{"compound": "Ca2MgHg4Ga3", "space_group": "P-4m2", "method": "PBEsol", "DOS near EF (about ±0.2 eV) [states/eV per atom]": 0.392, "Hill shear modulus [GPa]": 19.55, "polycrystalline Young's modulus (Hill) [GPa]": 52.51, "elastic modulus C11 [GPa]": 74.65, "elastic modulus C12 [GPa]": 39.46, "elastic modulus C13 [GPa]": 47.00}